{"compound": "Ti-Zn-Sn compound Ti6ZnSn", "space_group": "P4/mmm", "method": "DFT-LDA", "density of states within about 0.4 eV of the Fermi level [states/eV per atom]": 1.268}
{"compound": "Zr-Sn-Bi compound Zr6SnBi2", "space_group": "P-62m", "method": "r2SCAN meta-GGA", "formation energy [eV per atom]": -0.47}
{"compound": "trirutile Ta2VO6", "method": "r2SCANh", "remark": "not the ground state", "calculated widest gap near the Fermi level [eV]": 1.156, "calculated gap between filled and empty levels [eV]": 1.156, "largest spin moment on one atom [μB]": 2.308}
{"compound": "magnesium aluminum bismuth oxide (Mg2AlBiO6)", "space_group": "R3", "system": "Vac(Bi) (q = 0), 40-atom simulation cell, with respect to the elemental phases", "method": "r2SCAN+rVV10", "formation energy [eV]": 9.59}
{"compound": "Ba3ScTi2O9", "space_group": "P-3m1", "system": "neutral Sc-on-Ti antisite, 30-atom cell", "method": "r2SCAN meta-GGA", "remark": "doubtful", "net spin moment of the cell [μB]": 2.994}
{"compound": "Mn-Fe-Co compound Mn2Fe5Co", "space_group": "I4mm", "system": "(100) surface, 5.9 Å thin film", "method": "HSE06 hybrid DFT", "density of states within about 0.2 eV of the Fermi level [states/eV per atom]": 0.309, "spin polarisation near the Fermi level [%]": -35.82, "largest spin moment on one atom [μB]": 3.868}
{"compound": "rock-salt indium arsenide", "space_group": "Fm-3m", "system": "In(As) (q = 0), 32-atom supercell", "method": "r2SCAN meta-GGA", "mean outward shift of the defect site's first shell of neighbours [Å]": 0.167, "largest shift of a host atom [Å]": 0.167}
{"compound": "Sr4Fe3IrSi4", "space_group": "P-4m2", "method": "r2SCAN meta-GGA", "density of states within about 0.4 eV of the Fermi level [states/eV per atom]": 0.703}
{"compound": "MoPtNi2", "space_group": "Pnma", "method": "r2SCAN+SOC", "density of states within about 0.4 eV of the Fermi level [states/eV per atom]": 0.750}
{"compound": "lithium magnesium indium oxide (LiMgInO3)", "space_group": "Imm2", "system": "(010) surface, 10.7 Å thin film", "method": "DFT (PBEsol)", "calculated smallest direct gap [eV]": 2.283}
{"compound": "B20 cobalt monosilicide", "space_group": "P2_13", "system": "Mo(Co), substitution level 1/16", "method": "r2SCAN meta-GGA", "substitution energy [eV]": 1.80}
{"compound": "zinc sulphide (ZnS)", "space_group": "P3m1", "lab value": "ZnS (zincblende, F-43m): band gap 3.54 eV (300 K, direct)", "method": "DD-RSH-CAM", "calculated widest gap near the Fermi level [eV]": 4.089, "calculated gap between filled and empty levels [eV]": 4.089}